crystal & symmetry & method & result \\
\hline
Ba$_3$Bi$_2$S$_7$ & C2/m, monoclinic & r²SCAN+rVV10 & calculated band gap 1.83 eV \\
Rb$_2$TeI$_4$ & I4/mmm, tetragonal & r²SCAN+rVV10 & valence-band separation E$_{v1}$ − E$_{v2}$ 0.57 eV \\
Pd$_4$Ga$_3$Si & R3, rhombohedral & r2SCAN & D(E$_F$) 0.19 per eV per atom \\
TiPt$_5$Sb & P4/mmm, tetragonal & r2SCAN & formation energy -0.66 eV atom⁻¹ \\
Nd$_6$Mg$_{23}$C & Fm$\bar{3}$m, cubic & r2SCAN & real dielectric function ε$_1$(633 nm) -10; imaginary part of the dielectric function at 633 nm 24 \\
SrLaPt$_2$ & Amm2, orthorhombic & r2SCAN & D(E$_F$) 0.54 per eV per atom \\
Na$_2$CeNpS$_4$ & P2/m, monoclinic & HSE06 & calculated band gap 2.09 eV \\
CaLaSn & P4/nmm, tetragonal & r2SCAN & n(Sn 5p) per atom summed over filled states 3.6; normalized first moment of the occupied Sn 5p projected density of states about E$_F$ -1.40 eV \\